Task: estimate the r2SCAN on HSE06 geometries result for substitutional Ta on the Hf site neighboring substitutional C on the O site (TaHf–CO) in baddeleyite-type hafnium oxide (charge -2, spin 1/2, on the O site with 4 Hf at a mean 2.20 Å, about C1 symmetry, nucleus: Hf with 6 O at 2.08 to 2.30 Å and 1 C at 2.15 Å, 3.9 Å from the atom with the most spin) (remark: hardly checked against measurements for such a metal; the isotropic part lacks core polarization).
Answer: isotropic ¹⁷⁷Hf hyperfine coupling a 9.86 MHz and axial ¹⁷⁷Hf hyperfine coupling b (A∥ = a + 2b) 0.90 MHz